r2SCAN meta-GGA run on Pca2₁ ZrO2 with 9.38% Ce on the cation sites, σ = 0, Zr29Ce3O64 SQS (one configuration), homogeneous P reversal through P4_2/nmc (remark: not checked against measurements) finished: switching barrier = 26.7 meV per formula unit, energy of the reversed state relative to the start, with the dopants left in place = 2.8 meV per formula unit, spontaneous polarization (half the charge switched along c) = 47.2 μC/cm²
ωB97M-V//ωB97X-D3(BJ) run on gaseous B(vinyl)2, name: divinylboron finished: C 2p share of the orbital emptied by vertical ionization = 61 %, B 2p share of the orbital emptied by vertical ionization = 35 %, root-mean-square radius of the orbital emptied by vertical ionization = 2.3 Å
r²SCAN ΔSCF on r²SCAN+rVV10 geometries run on bare W(110) surface, O atom (bonded to Ru, and to 3 W of the surface; one of 3 alike) of intact adsorbed RuO4, at a coverage of 0.88/nm² (remark: its lab check passed, but had no case like this; partly dissociated, with a bond stretched by over 18%; at best metastable, as a reacted form is lower) finished: core-level O 1s binding energy (from the Fermi level, calibrated to one measured line) = 531.14 eV
transition-state theory on HSE06-D3(BJ)//r²SCAN+rVV10 run on amorphous SiO2 with 4.1 OH/nm², functionalized by O-H* + WF6 → O-WF5* + HF, H2 adsorbed, 1.45 nm² slab cell, gas phase at 10 Pa (remark: not checked against measurements; one patch of a glass that a learned potential made; the reference surface relaxed to a lower form; the slab has a lower form) finished: log10 of the equilibrium fractional coverage by the intact molecule, ignoring reactions (250 °C) = -7.6
ωB97X-D3(BJ) run on the gas-phase protolysis SiHCl3 + CH3CH(CH3)OH → SiHCl2OCH(CH3)2 + HCl finished: activation entropy at 298 K and 1 bar (from separated reactants, singlet path) = -180.8 J/(mol K), zero-point contribution to the activation enthalpy (from separated reactants, singlet path) = -0.9 kJ/mol
rev-vdW-DF2 run on H2O adsorbed on Rh(111) with an Cl precoverage of 7.0 nm⁻², surface cell area 1.01 nm² finished: shortest bond from adsorbate O to surface Rh = 2.14 Å, O-H bond length within the adsorbate = 1.00 Å
rev-vdW-DF2 run on bond scission in adsorbed SiHF yielding SiF* + H* on the Si/Ti-terminated (131) plane of the C54 polymorph of TiSi2 (Miller indices for a < b < c) (remark: this method missed its lab check) finished: activation barrier from the adsorbed reactant = 0.39 eV
r2SCAN meta-GGA run on amorphous InGaZnO_x (In/Ga/Zn molar ratio 4/1/1), O atom (bonded to 1 In, 1 Ga and 1 Zn; 1.88 Å from the defect) at interstitial H (charge -1; as a hydroxyl; nearest metals Zn at 2.2 Å, In at 2.4 Å, In at 2.6 Å, Ga at 2.7 Å and Zn at 3.2 Å) (remark: such values missed their lab check; a learned potential made the glass; the structure isn't a minimum in HSE06; metals trap two of the electrons, and in HSE06 such forms are almost never as stable as charge +1; includes a lasting rearrangement of the glass) finished: quadrupole coupling C_Q of ¹⁷O = 5.42 MHz, field-gradient asymmetry η = 0.32
r²SCAN+rVV10 run on Ca-doped wurtzite ZnO with Ca on 8.33% of cation sites, (0001) film, εxx = εyy = -1%, single SQS cell (Zn44Ca4O48), single ferroelectric domain (remark: not checked against measurements) finished: elastic constant C11 = 199 GPa, elastic constant C12 = 131 GPa, elastic constant C13 = 119 GPa, elastic constant C33 = 207 GPa, elastic constant C44 = 32 GPa
transition-state theory on ωB97M-V//r²SCAN+rVV10 run on H-capped silicon (100)-(2×1) surface, one H on each atom of the dimers, reaction Si-H* + aniline → Si-NHPh* + H2, 1.18 nm² slab cell, gas phase at 10 Pa (remark: r2SCAN+rVV10 missed its lab check on sticking probabilities; a lower path may exist; with estimated vibrations) finished: log10 of the net rate per site in s⁻¹, ignoring competing reactions (150 °C) = -17.0, log10 of the net rate per site in s⁻¹, ignoring competing reactions (250 °C) = -13.9, log10 of the net rate per site in s⁻¹, ignoring competing reactions (350 °C) = -11.8, log10 of the net rate per site in s⁻¹, ignoring competing reactions (450 °C) = -10.3
HISS run on O vacancy near the amorphous Al2O3/amorphous In3GaZn2O8 interface, site in the amorphous Al2O3 film, 5.2 Å off interface 2, CN = 3 (Al) (remark: one site in one model; one charge is only metastable; the glass itself may hold the carrier; the same calculation in HSE06 missed its lab check) finished: transition level above valence band of amorphous In3GaZn2O8 (+1/0) = 3.39 eV
a collision-limit estimate on ωB97M(2)//PBE0-D3(BJ) run on gas-phase reaction TaF4I → TaF4 + I (remark: not checked against measurements) finished: log10 of an upper bound on the high-pressure rate constant in s⁻¹ (200 °C) = -12.8, log10 of an upper bound on the high-pressure rate constant in s⁻¹ (300 °C) = -7.6, log10 of an upper bound on the high-pressure rate constant in s⁻¹ (400 °C) = -4.0
HSE06 on r²SCAN+rVV10 geometries run on polar o-phase (Pca21) HfO2 (011) film with 8 layers of metal ions and vacuum on both sides, polarized along c, with Cl⁻ and H⁺ adsorbed on the positive and negative surfaces respectively, each at a coverage of 1 per 37 Å² (remark: not checked against measurements; sensitive to the arrangement of H; the k-mesh can miss a band edge) finished: electron affinity (from the bulk band edge, polarization's positive face) = 3.54 eV, electron affinity (from the bulk band edge, polarization's negative face) = 0.66 eV
r2SCAN meta-GGA run on amorphous InGaZnO4 quenched at 270 K/ps, O atom (bonded to 2 In and 1 Zn; to 3 In and 1 Zn without the defect; 2.75 Å from the defect) at an O vacancy holding one H (charge +1; as H on metal; the missing O was bonded to 2 In, 1 Ga and 1 Zn; nearest metals Ga at 1.8 Å, Zn at 2.2 Å, In at 2.6 Å, In at 2.8 Å and Ga at 3.3 Å) (remark: not checked against measurements; a learned potential made the glass; without the cell's charged background, about 0.2 eV higher per unit of positive charge; with the core hole its sign may differ) finished: initial-state O 1s binding-energy shift (relative to its element's mean in the defect-free film) = -0.12 eV, initial-state O 1s binding-energy shift (relative to the same atom without the defect) = 0.15 eV
HSE06 hybrid DFT run on Y/Ta co-doped tetragonal ZrO2 (P42/nmc) with 3.12% Y and 3.12% Ta on the cation sites, stress-free, Zr30YTaO64 SQS supercell, one configuration (remark: not checked against measurements) finished: mean optical permittivity = 4.72
LAK + defect scattering theory run on Ta2Si (ditantalum silicide) [I4/mcm, tetragonal], off-center C on Ta's site (remark: not checked against measurements; spin-orbit coupling would change it) finished: residual resistivity in the dilute limit (averaged over directions) = 63.4 μΩ cm per at.%
BEEF-vdW on rescaled rev-vdW-DF2 geometries run on substitutional Sb on one Si site 4.6 Å below the Si-terminated NiSi2(111) surface (remark: the same calculation in rev-vdW-DF2 missed its lab check on pure metals) finished: substitution energy (Sb taken from gaseous SbH3 minus 3/2 H2, Si returned to solid Si) = 0.41 eV
r²SCAN with HSE06 band edges run on rutile magnesium fluoride, Fe at the Mg position (Fe(Mg)) (remark: a charge may not be stable; a further charge may be stable; the carriers may be the host's own; this method missed its lab check) finished: highest stable charge = 2 e
PBEsol on HSE06 geometries run on anatase titanium dioxide [I4_1/amd, tetragonal], Ge at the Ti position (Ge(Ti)), charge +1, spin 1/2, about Cs symmetry, nucleus: O with 3 Ti at 1.92 to 2.00 Å, 2.72 Å from the atom with the most spin, mean of 2 alike finished: isotropic ¹⁷O hyperfine coupling a = -6.25 MHz, axial ¹⁷O hyperfine coupling b (A∥ = a + 2b) = -9.66 MHz, quadrupole coupling eQVzz/h of ¹⁷O = -1.01 MHz, net spin on the atom (in its Voronoi cell) = 0.062 electrons
PBEsol on r²SCAN geometries run on NiSi (nickel monosilicide) [Pnma, orthorhombic], Mo at the Si position (Mo(Si)), element-rich limits at μi = μi(pure element) or where a vacancy formation energy reaches zero, other compounds neglected (remark: not checked against measurements) finished: solution energy (Ni-rich, Mo from bulk Mo) = 1.82 eV, solution energy (Si-rich, Mo from bulk Mo) = 3.00 eV
binary-encounter-Bethe (BEB) theory on Hartree-Fock orbitals with an ωB97M-V threshold run on gaseous HfF3(NH3), name: amminetrifluorohafnium (remark: not checked against measurements; Hartree-Fock's electronic state may differ from DFT's) finished: peak total electron-impact ionization cross section = 9.37 Å², electron energy at the peak of the ionization cross section = 100 eV
binary-encounter-Bethe (BEB) theory on Hartree-Fock orbitals with an ωB97M-V threshold run on gaseous TeO2(OH)2, name: dihydroxodioxotellurium (remark: not checked against measurements) finished: total electron-impact ionization cross section at 12 eV = 0.0177 Å², total electron-impact ionization cross section at 15 eV = 0.341 Å², total electron-impact ionization cross section at 20 eV = 1.82 Å², total electron-impact ionization cross section at 30 eV = 4.71 Å², total electron-impact ionization cross section at 50 eV = 7.65 Å², total electron-impact ionization cross section at 70 eV = 8.74 Å²
rev-vdW-DF2 run on MoO2(acac)2 adsorbed on Mo(110) precovered with 4.6 H per nm², 1.75 nm² cell, acac: acetylacetonate (remark: an adsorbed state may be short-lived) finished: net Bader charge on the adsorbate = -2.43 e, work function change on adsorption = -0.84 eV, highest harmonic wavenumber of the adsorbate = 3115 cm-1
BEEF-vdW on rev-vdW-DF2 geometries run on clean cobalt (0001) surface, ordered monolayer of the thiol C8H18S (R-SH → RS* + ½ H2, R = octyl), 3.81 molecules/nm², 1 per cell (remark: this kind of calculation missed its lab check; such changes were mostly too negative) finished: change in work function on coating = -1.74 eV